{"compound": "hydroxylated monoclinic HfO₂(1̄11) surface (2.3 terminal OH/nm², 2.3 bridging OH/nm²)", "system": "N atom (bonded to 3 H, and to Hf of the surface; donating an H bond to O) of intact adsorbed NH3, coverage 0.76 per nm²", "method": "HSE06 ΔSCF on r2SCAN+rVV10 geometries", "remark": "its lab check passed, but had no case like this", "N 1s XPS binding energy referred to the vacuum level of the surface before adsorption and calibrated to a single measured peak [eV]": 405.12}
{"compound": "single Ni dopant replacing a host atom 4.4 Å under the W(110) surface", "method": "BEEF-vdW on rescaled rev-vdW-DF2 geometries", "remark": "the same calculation in rev-vdW-DF2 missed its lab check on pure metals", "Ni-for-W replacement energy (reference states: ferromagnetic solid for Ni, elemental solid for W) [eV]": 1.09}
{"compound": "cleavage by aqueous HF of the P–O bond in the PSG cluster model PO(OH)₂-OSi(OH)₃", "system": "3 further explicit waters, etchant at 1 mol/L, an alternative to the lowest path found, associative path", "method": "r2SCAN-D4/SMD//B3LYP-D4", "remark": "this method missed its lab check", "Gibbs energy of activation at 25 °C taken as the largest increase from the reactants or any preceding minimum [kJ/mol]": 108.2}
{"compound": "bare GaP (001) slab with a mixed-dimer 2×4 reconstruction", "system": "reaction PH3(g) → PH2* + H* (dissociative adsorption; PH2 goes to the Ga atom and H to the P atom) at the two atoms of one dimer (bare Ga and bare P), 2.36 nm² cell", "method": "transition-state theory on r2SCAN+rVV10", "remark": "this method missed its lab check on barriers", "lg(r/s⁻¹) per free surface site, gas → TS, 1 Torr, 400 °C": 0.8, "lg(r/s⁻¹) per free surface site, gas → TS, 1 Torr, 550 °C": 1.2, "lg(r/s⁻¹) per free surface site, gas → TS, 1 Torr, 700 °C": 1.5, "log10 k_ads→TS (k in s⁻¹) at 400 °C": 6.0, "log10 k_ads→TS (k in s⁻¹) at 550 °C": 7.2, "log10 k_ads→TS (k in s⁻¹) at 700 °C": 8.0}
{"compound": "helium–iridium neutral-atom pair in isolation", "system": "lowest electronic state found, relative to the separate atoms", "method": "scalar-relativistic Hartree-Fock", "remark": "not checked against measurements; lacks spin-orbit coupling, which matters here", "interatomic potential at 0.6 Å [eV]": 142.9, "interatomic potential at 0.7 Å [eV]": 83.04, "interatomic potential at 0.8 Å [eV]": 49.69, "interatomic potential at 0.9 Å [eV]": 30.16, "interatomic potential at 1 Å [eV]": 18.43, "interatomic potential at 1.1 Å [eV]": 11.38}
{"compound": "a (100) superlattice of rutile TiO2 and GeO2", "system": "7 and 1 cation planes in turn, stress-free", "method": "DFT (PBEsol)", "remark": "not checked against measurements", "energy with respect to 0.875 rutile TiO₂ + 0.125 rutile GeO₂ [meV per formula unit]": 1.5}
{"compound": "bare tetragonal SrTiO3(001), SrO-ended", "system": "etch step Br2(g) → Br (on 1 O and 2 Sr) + Br (on 2 Sr) (Br2 breaking its Br-Br bond), 1.21 nm² cell", "method": "r2SCAN+rVV10", "remark": "not checked against measurements", "energy of reaction, separated reactants to product [eV]": -1.89}
{"compound": "cubic Y2O3", "space_group": "Ia-3", "system": "interstitial O next to interstitial O, in its lowest form at each charge", "method": "r2SCAN meta-GGA", "remark": "the supercell may bias an open shell's anisotropy; not checked against measurements", "lowest principal elastic dipole moment at charge +1 and E_F = E_v (positive sign: defect expands the lattice) [eV]": 7.0, "middle principal elastic dipole moment at charge +1, Fermi level at VBM (sign convention: positive expands the crystal) [eV]": 17.6, "highest principal component of the elastic dipole tensor, P_max (charge state +1, Fermi level at the valence band maximum, positive for expansion of the host) [eV]": 22.0}
{"compound": "the gas-phase reaction HfCp2Cl2 + HOSiH2OSiH2OH → Hf(OSiH2OSiH2OH)CpCl2 + CpH", "system": "second reactant: a molecular model of a pair of neighbouring silanols; surface modeled: silica", "method": "transition-state theory with Eckart tunneling on r2SCAN-D4//ωB97X-D3(BJ)", "remark": "not checked against measurements; a proton relay through the neighboring OH wasn't searched, and can be far lower", "log10 of the high-pressure-limit rate constant (cm³ molecule⁻¹ s⁻¹) at 100 °C": -20.1, "log10 of the high-pressure-limit rate constant (cm³ molecule⁻¹ s⁻¹) at 200 °C": -19.5, "log10 of the high-pressure-limit rate constant (cm³ molecule⁻¹ s⁻¹) at 300 °C": -19.0, "log10 of the high-pressure-limit rate constant (cm³ molecule⁻¹ s⁻¹) at 400 °C": -18.7}
{"compound": "w-GaN:Sc with Sc at 33.3% of cation sites", "system": "(0001) film at +2% biaxial strain, one quasi-random Ga32Sc16N48 cell, single domain", "method": "DFT-LDA", "remark": "not checked against measurements", "piezoelectric stress constant e33 [C/m²]": 2.63, "piezoelectric stress constant e31 [C/m²]": -0.51, "piezoelectric stress constant e15 [C/m²]": -0.17, "effective piezoelectric stress coefficient e31,f of a clamped film [C/m²]": -2.25}
{"compound": "amorphous Si3N4 with 4.3 NH2 and 4.3 NH per nm²", "system": "reaction [C6H4N3]* + MoO2Cl2 → Cl* + [C6H4N3]MoO2Cl at a full inhibitor layer of benzotriazole (bound by benzotriazole + NH2* → C6H4N3* + NH3; 3.4 per nm²), 1.16 nm² cell, gas at 10 Pa", "method": "transition-state theory on optB88-vdW//r2SCAN+rVV10", "remark": "not checked against measurements; an unconfirmed saddle; its edge-sharing tetrahedra may be unusually reactive; one patch of a glass that a learned potential made; the slab has a lower form; with estimated vibrations", "log10 of the net rate per site in s⁻¹ at 250 °C, for this reaction in the absence of competing ones": -6.6, "log10 of the net rate per site in s⁻¹ at 400 °C, for this reaction in the absence of competing ones": -5.3, "log10 of the net rate per site in s⁻¹ at 550 °C, for this reaction in the absence of competing ones": -4.4}
{"compound": "amorphous In-Ga-Zn oxide (In:Ga:Zn = 5:1:3)", "system": "O atom (bonded to 3 In and 1 Zn at 2.10 to 2.14 Å), defect-free, quenched sample 4", "method": "HSE06 on r2SCAN geometries", "remark": "such values missed their lab check; a learned potential made the glass", "¹⁷O quadrupolar coupling constant C_Q [MHz]": -3.15}
{"compound": "4H-SiC", "system": "Ni in an interstitial position, 4H polytype, charge +2, spin 1, about C3v symmetry, nucleus: Ni with 6 C at 2.08 to 2.26 Å and 6 Si at 2.15 to 2.56 Å, part of the defect and with the most spin", "method": "PBEsol on HSE06 geometries", "remark": "not checked against measurements", "⁶¹Ni quadrupole coupling constant [MHz]": -1.08}
{"compound": "gas-phase reaction CFCl3 → CFCl2 + Cl", "method": "r2SCAN-D4//PBE0-D3(BJ)", "BDE_298 [kJ/mol]": 296.8}
{"compound": "amorphous SiO₂ film surface with an areal OH density of 4.1/nm²", "system": "reaction WF6 → WF5* + F* at a full inhibitor layer of (dimethylamino)trimethylsilane (bound by SiMe3(NMe2) + H* → SiC3H9* + C2H7N; 2.8 per nm²), 1.45 nm² cell", "method": "rev-vdW-DF2//r2SCAN+rVV10", "remark": "not checked against measurements; one patch of a glass that a learned potential made; the slab has a lower form", "reaction energy before product desorption, relative to the separated reactants [eV]": 0.81}
{"compound": "diamond cubic Si", "space_group": "Fd3̄m, no. 227", "system": "pair made of N in an interstitial position and a Bi substitutional, charge 0, Cs symmetry, local vibrational mode: the highest of 3", "method": "RPBE at r2SCAN's lattice", "harmonic wavenumber for a supercell of 64 lattice sites with single-k-point sampling [cm^-1]": 999}
{"compound": "gaseous N(OH)", "system": "name: hydroxonitrogen", "method": "ωB97X-D3(BJ)", "zero-point vibrational energy [eV]": 0.380}
{"compound": "F-terminated m-ZrO₂(1̄11) (18.0 F nm⁻²)", "system": "reaction Zr* + F* + Sn(acac)2(g) → Zr(acac)* + SnF(acac)(g) at a top Zr atom (originally bonded to already come out onto the surface, 6.4 Å from its site, and has 6 F), in a rebuilt form of the surface, 1.33 nm² cell", "method": "rev-vdW-DF2//r2SCAN+rVV10", "remark": "not checked against measurements; includes a rearrangement of the surface; the surface has many rebuilt forms, and lower ones may exist; the surface is metastable, as it has a lower form", "reaction energy of the ligand's uptake [eV]": -1.00}
{"compound": "amorphous indium gallium zinc oxide with an atomic ratio of In:Ga:Zn = 2:1:1", "system": "In atom (with a share of the trapped electrons; neighbours O at 2.14, 2.19, 2.22, 2.29 and 2.53 Å; nearest metal Zn at 2.85 Å; 1.84 Å from the defect) at an O vacancy (charge 0; the missing O was bonded to 3 In and 1 Zn; nearest metals In at 1.8 Å, In at 2.0 Å, Zn at 2.1 Å, In at 2.6 Å and Ga at 3.3 Å)", "method": "r2SCAN meta-GGA", "remark": "such values missed their lab check, which had only other elements; a learned potential made the glass", "¹¹⁵In C_Q [MHz]": -154, "quadrupolar asymmetry": 0.47}
{"compound": "gaseous ZrCl3(NHMe)", "system": "name: trichloro(methylamido)zirconium", "method": "CCSD(T)//ωB97X-D3(BJ)", "remark": "not checked against measurements", "vertical ionization potential [eV]": 9.84, "ionization energy (adiabatic) [eV]": 9.11, "electron affinity at the fixed neutral geometry [eV]": 0.41, "electron affinity E(optimized neutral) − E(optimized anion) [eV]": 0.96, "negative-ion vertical detachment energy [eV]": 1.52}
{"compound": "amorphous Ga-Zn mixed oxide with a molar Ga-to-Zn ratio of 5:1", "system": "Ga atom (bonded to 4 O; 3.81 Å from the defect) at interstitial H (charge -1; as a hydroxyl; nearest metals Ga at 2.6 Å, Zn at 2.7 Å, Ga at 3.1 Å, Ga at 3.2 Å and Ga at 3.3 Å)", "method": "r2SCAN meta-GGA", "remark": "such values missed their lab check; a learned potential made the glass; metals trap two of the electrons, and in HSE06 such forms are almost never as stable as charge +1; includes a lasting rearrangement of the glass", "gallium-71 quadrupolar coupling C_Q [MHz]": 14.5, "quadrupolar asymmetry": 0.89}
{"compound": "SiH₄ adsorbed on the mixed cobalt/silicon-terminated (100) face of CoSi already covered with 8.5 chlorine atoms per square nanometer", "system": "1.17 nm² cell", "method": "r2SCAN+rVV10//rev-vdW-DF2", "remark": "the same calculation in rev-vdW-DF2 missed its lab check on clean surfaces; the surface itself rearranges; the slab's lower magnetic state isn't used", "adsorption energy (negative values indicate binding) [eV]": -0.19}
{"compound": "gas-phase reaction Nb(NMe2)5 + HF → NbF(NMe2)4 + HNMe2", "method": "ωB97M-V//PBE0-D3(BJ)", "remark": "not checked against measurements; the reactants first form a complex; the barrier from the reactants' complex may be much higher", "enthalpy of activation at 298 K (one step, relative to separated reactants) [kJ/mol]": -43.8, "activation Gibbs energy ΔG‡ at 298 K and 1 bar for a single step, with separated reactants as the zero of energy [kJ/mol]": -3, "activation Gibbs energy ΔG‡ at 500 K and 1 bar for a single step, with separated reactants as the zero of energy [kJ/mol]": 26, "activation Gibbs energy ΔG‡ at 700 K and 1 bar for a single step, with separated reactants as the zero of energy [kJ/mol]": 56}
{"compound": "Ge:Si (Fd-3m, 3.12 at.% substitutional, N_Si = 1.4×10²¹ cm⁻³)", "system": "periodic array of neutral dopants, at the undoped r2SCAN lattice, no spin-orbit coupling, conduction band edge taken at L", "method": "r2SCAN meta-GGA", "remark": "not checked against measurements", "free carriers per dopant in the host bands": 0.00}
{"compound": "gaseous TaF3Cl", "system": "name: chlorotrifluorotantalum", "method": "ωB97X-D3(BJ)", "zero-point vibrational energy [eV]": 0.200, "lowest harmonic wavenumber ν̃_min [cm^-1]": 116, "maximum harmonic wavenumber ν̃_max [cm^-1]": 696}
{"compound": "pristine (100) surface of TiN", "system": "reaction MoF6 → MoF6* (between the inhibitors) at a full inhibitor layer of butanal (bound by butanal → C4H7O* + ½ H2; 5.6 per nm²), 1.78 nm² cell, gas at 10 Pa", "method": "transition-state theory on rev-vdW-DF2//r2SCAN+rVV10", "remark": "not checked against measurements; from a constrained structure, not a true saddle; the adsorbed precursor is ionized, so this holds only at about one per cell; the top may be a constrained point on the way into the layer; with estimated vibrations", "log10 of the net rate per site in s⁻¹ at 250 °C, for this reaction in the absence of competing ones": 2.0, "log10 of the net rate per site in s⁻¹ at 400 °C, for this reaction in the absence of competing ones": 1.7, "log10 of the net rate per site in s⁻¹ at 550 °C, for this reaction in the absence of competing ones": 0.2}
{"compound": "the aqueous reaction H2O2 + Hf(OH)3(OHf(OH)3) → Hf(OH)3(OOH) + Hf(OH)4", "system": "undissociated molecules at 1 mol/L in pure water, no explicit solvent", "method": "PBE0-D3(BJ)/SMD//B3LYP-D4", "remark": "checked against only a few measurements", "Δ_rG(25 °C) [kJ/mol]": 7.6}
{"compound": "O on N's site in a stack of amorphous HfO₂ between TiN(111) electrodes with 5.2 more O per nm²", "system": "1.1 Å inside the electrode from interface 1, at a site bonded to 6 Ti, 8.6×10¹³ per cm²", "method": "DFT (PBEsol)", "remark": "one site in one model; the oxide holds a little charge at the Fermi level; only its sign was checked against measurements", "Δφ_bn (positive if EWF rises) [eV]": 0.01}
{"compound": "the reaction Ru(chd)(CO)3* → Ru(chd)(CO)2* + CO* on Ru(0001) precovered with 7.5 O per nm²", "system": "1.59 nm² cell, chd: 1,3-cyclohexadiene", "method": "harmonic transition-state theory on RPBE//rev-vdW-DF2", "remark": "may be too fast, as any rise to the separated fragments isn't counted", "lg(k_fwd/s⁻¹) at 200 °C": 7.9, "lg(k_fwd/s⁻¹) at 300 °C": 8.8, "lg(k_fwd/s⁻¹) at 400 °C": 9.4, "log10 of the reactive uptake coefficient at 300 °C, excluding site blocking by the layer": -12.0}
{"compound": "bare (010) surface of α-MoO₃", "system": "ligand transfer O* + NbCl5 → O-NbCl4* + Cl*, which hands Cl to a top Mo atom (originally bonded to 6 O), 1.29 nm² cell", "method": "RPBE//r2SCAN+rVV10", "remark": "not checked against measurements; no saddle was found; the slab may be too thin", "E(TS) − E(adsorbed state) [eV]": 1.33, "effective activation energy E_a,eff (largest uphill climb from any state to a later one) [eV]": 1.82}
{"compound": "gas-phase reaction WO2Cl2 → WO2Cl + Cl", "method": "a collision-limit estimate on CCSD(T)//PBE0-D3(BJ) with Lindemann falloff", "remark": "not checked against measurements", "upper-limit log10 k (k in s⁻¹) at 300 °C with 100 Pa of N₂ as bath gas": -23.5}
{"compound": "H₃PO₄ attack on a B(OH)₂-OB(OH)₂ cluster representing B₂O₃ with B–O bond rupture in aqueous medium", "system": "3 further explicit waters, etchant at 1 mol/L, associative path", "method": "PBE0-D3(BJ)/SMD//B3LYP-D4", "remark": "this method missed its lab check", "Gibbs energy of activation at 25 °C taken as the largest increase from the reactants or any preceding minimum [kJ/mol]": 45.9, "log10(k_Eyring/s⁻¹) per bond at 25 °C with 1 mol/L etchant": 4.7}